First-principles data

Calculations on the hafnium manganese boride HfMn4B2 [Cmmm] with DFT (r2SCAN) yield an average Hf Bader charge of 1.75 e, an average Mn Bader charge of 0.13 e and an average B Bader charge of -1.15 e.
With DFT (r2SCAN), we obtain for Ag3IO6 [C2/m] an average Ag Bader charge of 0.93 e, an average I Bader charge of 3.50 e and an average O Bader charge of -1.05 e.
Calculations on the rubidium lead plutonium selenide Rb3PbPu3Se8 [R-3m] with r²SCAN+rVV10 yield an average Rb Bader charge of 0.80 e, an average Pb Bader charge of 0.91 e, an average Pu Bader charge of 1.81 e and an average Se Bader charge of -1.10 e.
With DFT (r2SCAN), we obtain for Rh2CuSn4 [R-3m] an average Rh Bader charge of -0.92 e, an average Cu Bader charge of -0.14 e and an average Sn Bader charge of 0.49 e.
Calculations on intermetallic BaMg5In7 [Imm2] with DFT (r2SCAN) yield an average Ba Bader charge of 1.15 e, an average Mg Bader charge of 1.36 e and an average In Bader charge of -1.14 e.
Calculations on LaZn2InAl [I-4m2] with DFT (r2SCAN) yield an average La Bader charge of 1.44 e, an average Zn Bader charge of -0.70 e, an average In Bader charge of -0.39 e and an average Al Bader charge of 0.34 e.
Calculations on intermetallic Pd15PtCu4 [P4/mmm] with DFT (r2SCAN) yield an average Pd Bader charge of -0.07 e, an average Pt Bader charge of -0.21 e and an average Cu Bader charge of 0.31 e.
With DFT (r2SCAN), we obtain for Nb2IrGa [Pmmm] an average Nb Bader charge of 0.90 e, an average Ir Bader charge of -1.44 e and an average Ga Bader charge of -0.35 e.
With DFT (r2SCAN), we obtain for intermetallic La6MgZn3 [P21/m] an average La Bader charge of 0.73 e, an average Mg Bader charge of -0.55 e and an average Zn Bader charge of -1.29 e.
With DFT (r2SCAN), we obtain for Ca2Ag3Zn [Cm] an average Ca Bader charge of 1.39 e, an average Ag Bader charge of -0.81 e and an average Zn Bader charge of -0.34 e.
With r²SCAN+rVV10, we obtain for the thallium yttrium bismuth selenide Tl3YBi2Se6 [C2/m] an average Tl Bader charge of 0.56 e, an average Y Bader charge of 1.95 e, an average Bi Bader charge of 1.16 e and an average Se Bader charge of -0.99 e.
With r²SCAN+rVV10, we obtain for Y8Si3Te4S [R-3m] an average Y Bader charge of 1.72 e, an average Si Bader charge of -2.17 e, an average Te Bader charge of -1.41 e and an average S Bader charge of -1.60 e.